Calculated properties

DFT (r2SCAN) gives the (111) surface of simple cubic Ge in Pm-3m (6.2 Å film) (remark: doubtful: this method may have relaxed the cell to another structure than the given one) a work function of 4.5 eV. Experiment gives Ge (Fd-3m) a work function of 4.8 eV (single crystal, (111) face, p-type).

r²SCAN+D4 gives a (0001)-oriented Ag2In3 surface in P-3m1, no. 164 (5.8 Å thick layer) (remark: doubtful) a work function of 4.1 eV.

DFT (r2SCAN) gives a (111) surface slab of Ag (≈10 Å thick, Ag → Au substitution at the outermost Ag sites) (remark: doubtful) a work function of 5.1 eV.

DFT (r2SCAN) gives a (1 0 0)-oriented AgCuSn surface in I4/mmm, no. 139 (4.1 Å thick layer) a work function of 4.4 eV.

DFT-PBEsol predicts that a (0 0 1)-oriented WMo2Si6 surface in Immm, no. 71 (9.6 Å thick layer) has a work function of 4.8 eV.

DFT (LDA) gives a (0 0 1)-oriented Cu2Al3 surface in Immm, no. 71 (13.9 Å thick layer) a work function of 4.2 eV.

DFT-PBEsol predicts that a (110) surface slab of YAuPb (≈10-Å-thick layer) (remark: doubtful) has a work function of 3.8 eV.

DFT-PBEsol predicts that a (0 1 0)-oriented TaNb surface in Cmmm, no. 65 (18.5 Å thick layer) has a work function of 4.7 eV.